Computed values

Task: estimate the DFT-PBEsol result for the (110) facet of V2Rh3 [Immm, no. 71] (t_film = 8.6 Å).
Answer: surface energy 2.4 J/m^2

Q: What does r2SCAN+SOC give for the (100) facet of Ag3PTe4 [Pmn2_1, no. 31] (t_film = 4.3 Å) (remark: doubtful: it includes the strain energy of another functional's geometry)?
A: The surface energy is 0.4 J/m^2.